Pd4Au3In (I4/mmm); DFT (r2SCAN); heat of formation: -0.30 eV atom⁻¹
O6SbTiY (P312); DFT (r2SCAN) (remark: without LO-TO splitting); highest Γ-point phonon frequency: 690 cm-1